Simulation summary

r2SCAN+rVV10 predicts that a loss peak (mostly the O-H stretch of weakly hydrogen-bonded OH bonded to Si; the higher in wavenumber of 2 such) in the infrared difference spectrum (after less before, reacting groups only, field normal to the surface, 20 cm-1 line width) of the step O-H* + HfCp(NMe2)3 → O-Hf(C5H5)(NMe2)2* + HNMe2 on hydroxylated (101) face of α-cristobalite SiO2 with 4.9 OH nm⁻² present as single silanols (cell area 1.6 nm²) (remark: not checked against measurements; the product may have lower forms) has an IIR lost per cell (one line of equal height) of 7.8 km/mol.

r2SCAN+rVV10 gives a loss peak (mostly the O-H stretch of weakly hydrogen-bonded OH bonded to Ga) in the infrared difference spectrum (after less before, reacting groups only, field normal to the surface, 20 cm-1 line width) of the step O-SiH2(NHtBu)* + H2O → O-SiH2(OH)* + tBuNH2 (earlier: SiH2(NHtBu)2 binds at O-H and loses NHtBu as tBuNH2) on OH-terminated amorphous InGaZnO4 (6.9 OH nm⁻²) (cell area 1.2 nm²) (remark: not checked against measurements; one small patch, and a learned potential made the glass; the product may have lower forms) an IIR lost per cell (one line of equal height) of 18 km/mol.

r2SCAN+rVV10 gives a loss peak (mostly the O-H stretch of OH bonded to two Hf) in the infrared difference spectrum (after less before, reacting groups only, field normal to the surface, 20 cm-1 line width) of the step O-H* + SiMe3(NMe2) → O-SiMe3* + HNMe2 on OH-terminated amorphous HfO2 (6.7 OH nm⁻²) (cell area 1.2 nm²) (remark: not checked against measurements; one small patch, and a learned potential made the glass; the product may have lower forms) an IIR lost per cell (one line of equal height) of 43 km/mol.